Computed values

Q: What does GGA-PBEsol give for Rh₂CoCu₂Al₅ in Amm2?
A: The lattice constant a is 2.917 Å, the lattice constant b is 4.170 Å, the lattice constant c is 20.91 Å, the density is 6.878 g/cm³, the mean distance to the nearest neighbour is 2.517 Å and the shortest distance between two atoms is 2.446 Å.